First-principles data

CH3OH adsorbed on Ir(111) precovered with 2.9 CH2CHCH2 per nm² (1.03 nm² cell) was studied in rev-vdW-DF2, where its longest C-H bond length within the adsorbate equals 1.11 Å, its C-O bond length within the adsorbate equals 1.43 Å and its O-H bond length within the adsorbate equals 0.99 Å.